Simulation summary

[HISS] near-interface Ga dangling bond (three N neighbours) with an extra Cl, SiO2 on GaN(1-100), 0.6 Å deep in GaN, measured from interface 1 (remark: one site in one model; a lower structure may be missing; the passivant also bonds to other atoms; its depth differs with its charge; the same calculation in HSE06 missed its lab check): ε(+2/0) − E_VBM, GaN = 0.54 eV